C dangling bond (backed by three Si, a C adatom over a second-layer C) near the interface of nitrided SiO2 on the polar faces of 4H-SiC, 0.5 Å into the amorphous SiO2 from interface 1, the Si face, (0001), of 4H-SiC against nitrided SiO2, total charge 0, reaction: C• + H2 → C-H + H | LC-ωPBE + transition-state theory with a kT/h prefactor (remark: one path at one site in one model; the same calculation in HSE06 missed its lab check) | log10 of the zero-point-corrected forward rate per second (at 125 °C): 8.3 | log10 of the zero-point-corrected forward rate per second (at 400 °C): 10.4 | log10 of the zero-point-corrected reverse rate per second (at 125 °C): 5.8 | log10 of the zero-point-corrected reverse rate per second (at 400 °C): 8.9
Si dangling bond (backed by two Si and one O) near the interface of SiO2 on Si(001) (model 3), 0.7 Å into the Si from interface 2, total charge 0, reaction: Si• + H2 → Si-H + H | r2SCAN+rVV10 + transition-state theory with a kT/h prefactor (remark: one path at one site in one model; the released atom ends up bonded, not free; the same calculation in HSE06 missed its lab check) | log10 of the zero-point-corrected forward rate per second (at 125 °C): 9.1 | log10 of the zero-point-corrected forward rate per second (at 400 °C): 10.9 | log10 of the zero-point-corrected reverse rate per second (at 125 °C): 8.6 | log10 of the zero-point-corrected reverse rate per second (at 400 °C): 10.6
near-interface oxygen vacancy in a-SiO2/a-InGaZnO4, structural model 2, 1.8 Å into the amorphous SiO2 from interface 1, total charge 0, reaction: Si-Si + H2 → Si-H + H-Si | HISS + transition-state theory with a kT/h prefactor (remark: one path at one site in one model; may include a change elsewhere in the stack; not checked against measurements) | log10 of the zero-point-corrected forward rate per second (at 125 °C): -8.7 | log10 of the zero-point-corrected forward rate per second (at 400 °C): 0.3 | log10 of the zero-point-corrected reverse rate per second (at 125 °C): -33.9 | log10 of the zero-point-corrected reverse rate per second (at 400 °C): -14.5
a Ge dangling bond (backed by three Si) near the interface of SiO2 on relaxed Si0.75Ge0.25(001), 0.5 Å into the Si0.75Ge0.25 from interface 2, total charge 0, reaction: Ge• + H2 → Ge-H + H | HISS + transition-state theory with a kT/h prefactor (remark: one path at one site in one model; the released atom ends up bonded, not free; the reactants have a lower arrangement; the same calculation in HSE06 missed its lab check) | log10 of the zero-point-corrected forward rate per second (at 125 °C): 9.0 | log10 of the zero-point-corrected forward rate per second (at 400 °C): 10.9
silicon dangling bond backed by one germanium, one oxygen and one silicon atom near the interface of HfO2/SiO2 on Si0.75Ge0.25(001) strained to the silicon lattice, 0.6 Å into the Si0.75Ge0.25 from interface 1, the upper (001) face of Si0.75Ge0.25 against SiO2, total charge 0, reaction: Si-H + H′2 → Si-H′ + HH′ | RPBE + transition-state theory with a kT/h prefactor (remark: one path at one site in one model; more than one step, with one saddle converged; the same calculation in HSE06 missed its lab check) | log10 of the zero-point-corrected forward rate per second (at 125 °C): -8.4 | log10 of the zero-point-corrected forward rate per second (at 400 °C): 0.5 | log10 of the zero-point-corrected reverse rate per second (at 125 °C): -12.5 | log10 of the zero-point-corrected reverse rate per second (at 400 °C): -1.9
dangling bond on a Si atom back-bonded to two Si atoms and one O atom near the HfO2/SiO2/Si(001) interface (model 2), 0.5 Å into the Si from interface 4, the lower (001) face of Si against SiO2, total charge 0, reaction: Si• + H2 → Si-H + H | LC-ωPBE + transition-state theory with a kT/h prefactor (remark: one path at one site in one model; the released atom ends up bonded, not free; the same calculation in HSE06 missed its lab check) | log10 of the zero-point-corrected forward rate per second (at 125 °C): -1.0 | log10 of the zero-point-corrected forward rate per second (at 400 °C): 4.9 | log10 of the zero-point-corrected reverse rate per second (at 125 °C): -3.7 | log10 of the zero-point-corrected reverse rate per second (at 400 °C): 3.3
a Si dangling bond (backed by two N and one O) near the interface of Si4O5N2 on Si(001), 1.9 Å into the amorphous Si4O5N2 from interface 1, total charge 0, reaction: Si-H → bare Si + H on a nearby anion | HISS + transition-state theory with a kT/h prefactor (remark: one path at one site in one model; not checked against measurements) | log10 of the zero-point-corrected forward rate per second (at 125 °C): -32.8 | log10 of the zero-point-corrected forward rate per second (at 400 °C): -13.9 | log10 of the zero-point-corrected reverse rate per second (at 125 °C): 5.2 | log10 of the zero-point-corrected reverse rate per second (at 400 °C): 8.6